{"compound": "CsTiTe2", "space_group": "C2/c, No. 15", "method": "r²SCAN", "net magnetization [μ_B/atom]": 0.25}
{"compound": "U2SiGeO8", "space_group": "C2", "method": "optB88-vdW+U", "total magnetization of the cell [μ_B]": 8, "largest atomic spin magnetic moment [μ_B]": 2.060}
{"compound": "Nb2IrCo3", "space_group": "P63/mmc", "system": "(10-10) surface, 8.2 Å film", "method": "GGA-PBEsol", "workfunction [eV]": 4.31}
{"compound": "UV2O6", "space_group": "C2/m", "method": "r²SCAN", "remark": "doubtful: it includes the strain energy of another functional's geometry", "E_f [eV/atom]": -3.02}